DFT results

| Formula | Case | Theory | Remark | Lost infrared intensity, normalised to one cell and quoted for a single line of matching height [km/mol] |
|---|---|---|---|---|
| Si(100)-(2×1), with one OH and one H on each dimer, and every OH on the same side of the row | loss peak (mostly the Si-H stretch of SiH bonded to three Si) in the infrared difference spectrum (after less before, reacting groups only, field normal to the surface, 20 cm-1 line width) of the step O-H* + HfCl4 → O-HfCl3* + HCl, 1.2 nm² cell | r2SCAN+rVV10 | not checked against measurements; this method's intensities are noisy on Si and Ge, and weak ones by twofold or more; the product may have lower forms | 20 |
| (-111) facet of monoclinic ZrO2 hydroxylated to 4.5 bridging OH sites per nm² | loss peak (mostly the O-H stretch of OH bonded to two Zr) in the infrared difference spectrum (after less before, reacting groups only, field normal to the surface, 20 cm-1 line width) of the step O-H* + SiMe3(NMe2) → O-SiMe3* + HNMe2, 1.3 nm² cell | r2SCAN+rVV10 | not checked against measurements; the product may have lower forms | 9.3 |
| (0001)-oriented α-Al2O3 with a hydroxylated surface (15.3 bridging OH sites/nm²) | loss peak (mostly the O-H stretch of OH bonded to two Al; the lower in wavenumber of 2 such) in the infrared difference spectrum (after less before, reacting groups only, field normal to the surface, 20 cm-1 line width) of the step O-H* + MoF6 → O-MoF5* + HF, 1.4 nm² cell | r2SCAN+rVV10 | not checked against measurements; the product may have lower forms | 2.3 |
| amorphous SiO2 surface carrying 4.1 × 10¹⁴ OH/cm² | loss peak (mostly the O-H stretch of OH bonded to Si; the lower in wavenumber of 2 such) in the infrared difference spectrum (after less before, reacting groups only, field normal to the surface, 20 cm-1 line width) of the step O-H* + SiCl4 → O-SiCl3* + HCl, 1.5 nm² cell | r2SCAN+rVV10 | not checked against measurements; one small patch, and a learned potential made the glass; the product may have lower forms | 5.3 |
| AlN(10-10) with 1 ML NH2 atop surface Al and 1 ML H atop surface N (one per site) | loss peak (mostly the scissor of NH2 bonded to Al) in the infrared difference spectrum (after less before, reacting groups only, field normal to the surface, 20 cm-1 line width) of the step N-H* + HfCl4 → N-HfCl3* + HCl, 0.9 nm² cell | r2SCAN+rVV10 | not checked against measurements; noisy force constants; the product may have lower forms | 98 |
| β-Si3N4(0001) with 6.0 NH2 and 6.0 NH per nm² | loss peak (mostly the twist of NH2 bonded to two Si) in the infrared difference spectrum (after less before, reacting groups only, field normal to the surface, 20 cm-1 line width) of the step N-MoF5* + N2H4 → N-MoF4(NHNH2)* + HF (earlier: MoF6 binds at N-H and loses F as HF; one surface proton had also moved), 1.5 nm² cell | r2SCAN+rVV10 | not checked against measurements; the product may have lower forms | 45 |
| OH/H-terminated Ge(100)-(2×1) (one of each per dimer, all OH on the same side of the dimer row) | loss peak (mostly the O-H stretch of OH bonded to Ge) in the infrared difference spectrum (after less before, reacting groups only, field normal to the surface, 20 cm-1 line width) of the step O-H* + Hf(NEtMe)4 → O-Hf(NEtMe)3* + HNEtMe, 1.3 nm² cell | r2SCAN+rVV10 | not checked against measurements; this method's intensities are noisy on Si and Ge, and weak ones by twofold or more; the product may have lower forms | 35 |
| H/diamond(111) (one H on each outermost C) | loss peak (mostly the C-H stretch of CH bonded to three C) in the infrared difference spectrum (after less before, reacting groups only, field normal to the surface, 20 cm-1 line width) of the step C-H* + MoO2Cl2 → C-MoO2Cl* + HCl, 0.9 nm² cell | r2SCAN+rVV10 | not checked against measurements; the product may have lower forms | 76 |
| Ru(0001) with no preadsorbed species | loss peak (mostly the symmetric C-H stretch of CH3 bonded to C) in the infrared difference spectrum (after less before, reacting groups only, field normal to the surface, 20 cm-1 line width) of the step Et* + H* → C2H6 (earlier: C2H6 dissociates at a bond to H), 1.0 nm² cell | r2SCAN+rVV10 | not checked against measurements; the product may have lower forms | 5.3 |